compound & symmetry & case & theory & net spin on all the Al atoms [electrons] & net spin on all the N atoms [electrons] & net spin on all the Pd atoms [electrons] \\
\hline
wurtzite AlN & P63mc & Pd on Al's site, charge 0, spin 3/2, about C3v symmetry & r2SCAN on HSE06 geometries & 0.11 & 1.52 & 1.37 \\